1. Rh₃Pt [P4/mmm]: PET-OMat-S (machine-learned potential) V/N 14.4 Å3/atom
2. AlB2-type HfB₂, (112̄0) facet, 10.9 Å film: DFT (LDA) (remark: doubtful: it includes the strain energy of another functional's geometry) E_surf 4.23 J/m²
3. SrLaScSnO₆ [R3]: DFT-r2SCAN (remark: doubtful) effective mass of electrons 1.43 m_0
4. ScHf₃Al₈ [Cm], substitutional Cd on the Al site (CdAl) (site 2 of 4), 1 in 24: optB88-vdW (remark: doubtful: it includes the strain energy of another functional's geometry) substitutional energy 1.01 eV